DFT results

1. monoclinic hafnium oxide in P21/c, complex of an Y-for-Hf substitution and an interstitial Cu atom, charge +1, spin 1/2, about C1 symmetry, nucleus: Hf with 7 O at 2.05 to 2.20 Å and 1 Cu at 2.55 Å, 2.55 Å from the atom with the most spin: HSE06 (remark: hardly checked against measurements for such a metal; the isotropic part lacks core polarization) ¹⁷⁷Hf isotropic hyperfine parameter a_iso -5.50 MHz, axial part (A∥ − A_iso)/2 of the ¹⁷⁷Hf hyperfine tensor -0.31 MHz